Simulation summary

Co(CH3N(CH2)CH2CH2N(CH3)CH3)Cl2/CoSi(100) (Co/Si-terminated)
functional: rev-vdW-DF2
remark: this method missed its lab check
reaction energy of formation from solid cobalt and the gases CH4, NH3, HCl and H2: 2.09 eV

interstitial O2 molecule in 1:1:2 amorphous In-Ga-Zn oxide (ratio In:Ga:Zn), site: beside a void, form at q = 0: triplet O2, metal bonds: none on either O, EC − EF = 0 eV, reference: O2(g)
functional: DFT-r2SCAN
remark: a learned potential made the glass; not checked against measurements, and a related check on crystals missed; without dispersion; one site in one model; includes a lasting rearrangement of the glass
ΔEf (charge -2): -0.71 eV

F_O in amorphous In-Ga oxide (In:Ga = 1:1), O site with O–Ga bonds of 1.85, 1.88 and 2.04 Å before defect formation, εF at the CBM, μ = ½E(F2) and ½E(O2)
functional: HISS
remark: a learned potential made the glass; not checked against measurements; one site in one model; includes a lasting rearrangement of the glass
ΔEf (charge +1): -0.33 eV

CH2CC adsorbate on RuAl(100), Al-terminated
functional: optB88-vdW//rev-vdW-DF2
remark: the same calculation in rev-vdW-DF2 missed its lab check
formation energy w.r.t. CH4(g) + H2(g): 4.11 eV

Ni(CH3CH(CH3)NCHCHNC(CH3)CH3)(iPr-dad) adsorbed on Ni/Si-terminated NiSi(111) precovered with 13.0 Si per nm², 1.54 nm² cell, iPr-dad: 1,4-diisopropyl-1,4-diazabutadiene
functional: rev-vdW-DF2
remark: this method missed its lab check on clean surfaces; the surface itself rearranges; the search may have missed a lower arrangement of the layer
formation energy taking Ni(s), CH4(g), NH3(g) and H2(g) as the reference states: 13.30 eV
adsorption energy difference from the bare surface (positive if weaker): 1.33 eV

a Ge vacancy near the interface of SiO2 on Si0.75Ge0.25(001) strained to Si, 6.3 Å into the Si0.75Ge0.25 from interface 1, at a site bonded to 1 Ge + 3 Si, Fermi level at the VBM of Si0.75Ge0.25, against Ge
functional: DFT-HSE06
remark: one site in one model; a nearby site is lower; a lower state of another sort isn't counted; not converged with the cell's size; not checked against measurements
ΔEf, charge state -2: 5.02 eV

surface-bound SiHI on silicon-terminated tetragonal WSi2(112)
functional: rev-vdW-DF2
remark: this method missed its lab check
energy of formation from SiH4(g), HI(g) and H2(g): -1.63 eV

Cp adsorbed on W(110)
functional: RPBE//rev-vdW-DF2
remark: the same calculation in rev-vdW-DF2 missed its lab check
formation energy w.r.t. CH4(g) + H2(g): 5.33 eV

H interstitial near the amorphous HfO2/monolayer MoS2 interface, 5.9 Å into the amorphous HfO2 from interface 2, bonded to 1 O at charge +1, bonded to 2 Hf at charge -1, Fermi level at the VBM of monolayer MoS2, against H2 molecules
functional: HISS
remark: one site in one model; not converged with the cell's size; not checked against measurements
ΔEf, charge state +1: -2.81 eV

low-density amorphous InGaZnO4 (mass density 5.24 g/cm³) containing an Cl_i defect, site where it relaxes to chloride at q = -1, with a Cl–Zn bond of 2.41 Å and a Cl–In bond of 2.63 Å, Fermi level at the CBM, referenced to ½Cl2
functional: HSE06 (relaxed in HSE06)
remark: a learned potential made the glass; not checked against measurements; one site in one model
ΔEf (charge -1): -1.23 eV

NHN bound to the (001) face of β-Mo2N terminated by both molybdenum and nitrogen
functional: r2SCAN+rVV10//rev-vdW-DF2
remark: the same calculation in rev-vdW-DF2 missed its lab check
formation energy w.r.t. NH3(g) + H2(g): 0.21 eV

Mo(CH2CHCH2)Cp(CO) adsorbed on Mo(110)
functional: RPBE//rev-vdW-DF2
remark: the same calculation in rev-vdW-DF2 missed its lab check; some starts fell apart, so it may be short-lived
formation energy taking Mo(s), CH4(g), H2O(g) and H2(g) as the reference states: 9.85 eV

N(CH3)2 adsorbate on NbSi2(10-12), Si-terminated
functional: rev-vdW-DF2
remark: this method missed its lab check
energy of formation from CH4(g), NH3(g) and H2(g): 0.54 eV

N on O's site in amorphous In-Ga-Zn oxide (In:Ga:Zn = 2:1:1), at an O site originally bonded to Ga at 1.79 Å, Zn at 1.93 Å, In at 2.08 Å, Fermi level at the conduction band minimum, against ½N2 and ½O2
functional: DFT-r2SCAN
remark: a learned potential made the glass; not checked against measurements, and a related check on crystals missed; a single hole may be bound too weakly; one site in one model
ΔEf (charge 0): 4.61 eV

AlHCp adsorbed on Al-terminated Al3Ti(110)
functional: optB88-vdW//rev-vdW-DF2
remark: the same calculation in rev-vdW-DF2 missed its lab check
formation energy E_f with respect to solid aluminum and gaseous CH4 and H2: 4.52 eV

oxygen adatom on fluorine-precovered iridium (111) (11.6 × 10¹⁴ F atoms/cm²), slab area 1.03 × 10⁻¹⁴ cm² per cell
functional: rev-vdW-DF2
remark: this method missed its lab check on clean surfaces
formation energy w.r.t. H2O(g) + H2(g): 0.59 eV
adsorption energy difference from the bare surface (positive if weaker): 0.15 eV

PO* on Rh(111)
functional: optB88-vdW//rev-vdW-DF2
remark: the same calculation in rev-vdW-DF2 missed its lab check
energy of formation from H2O(g), PH3(g) and H2(g): -2.23 eV

SiH2N(C(CH3)(NCH(CH3)2))(CH(CH3)2) adsorbed on Ni-terminated δ-Ni2Si(100) (axes b < a < c)
functional: r2SCAN+rVV10//rev-vdW-DF2
remark: the same calculation in rev-vdW-DF2 missed its lab check
formation energy relative to CH4(g), NH3(g), SiH4(g) and H2(g): 4.06 eV

an O vacancy near the interface of amorphous SiO2 on amorphous InGaZnO4, 1.5 Å into the amorphous SiO2 from interface 2, at a site bonded to 2 Si, Fermi level at the VBM of amorphous InGaZnO4, against O2 molecules
functional: DFT-r2SCAN
remark: one site in one model; not converged with the cell's size; not checked against measurements
ΔEf, charge state +1: 2.88 eV

interstitial oxygen in amorphous indium zinc oxide (In:Zn = 1:3), at a site where it rests at charge 0 as a peroxide ion, with O bonded to Zn at 1.99 Å, In at 2.20 Å, In at 2.52 Å, and O bonded to Zn at 1.95 Å, In at 2.14 Å, Fermi level at the conduction band minimum, against ½O2
functional: HISS
remark: a learned potential made the glass; not checked against measurements, and a related check on crystals missed; a single hole may be bound too weakly; one site in one model
ΔEf (charge -1): 0.18 eV

Ru(cyclo[CCHCHCHCHCH])(chd) adsorbed on Ru(0001) precovered with 2.5 CN per nm², 1.59 nm² cell, chd: 1,3-cyclohexadiene
functional: optB88-vdW//rev-vdW-DF2
remark: the same calculation in rev-vdW-DF2 missed its lab check on clean surfaces
formation energy E_f with respect to solid ruthenium and gaseous CH4 and H2: 9.49 eV
adsorption energy difference from the bare surface (positive if weaker): -0.71 eV

N_O in amorphous In-Zn oxide (In:Zn = 2:1), O site with O–In bonds of 2.09, 2.09 and 2.12 Å before defect formation, εF at the CBM, μ = ½E(N2) and ½E(O2)
functional: DFT-HSE06
remark: a learned potential made the glass; not checked against measurements, and a related check on crystals missed; a single hole may be bound too weakly; one site in one model
ΔEf (charge 0): 4.54 eV

SiH3(ads) on TiSi2(111) (C54 phase, Si termination) with a precoverage of 8.8 Si/nm², slab area 1.36 × 10⁻¹⁴ cm² per cell
functional: r2SCAN+rVV10//rev-vdW-DF2
remark: the same calculation in rev-vdW-DF2 missed its lab check on clean surfaces
formation energy w.r.t. SiH4(g) + H2(g): -0.63 eV
adsorption energy difference from the bare surface (positive if weaker): -0.21 eV

atomic O adsorbed on Al-terminated θ-CuAl2(001) precovered with 13.7 O per nm², slab area 1.46 × 10⁻¹⁴ cm² per cell
functional: optB88-vdW//rev-vdW-DF2
remark: the same calculation in rev-vdW-DF2 missed its lab check on clean surfaces; the surface itself rearranges; the layer rearranges into a higher form than its reference, and a lower one may exist; the layer has a lower arrangement that the search missed; may include a further rebuilding of the surface
formation energy w.r.t. H2O(g) + H2(g): -1.90 eV
adsorption energy difference from the bare surface (positive if weaker): 0.39 eV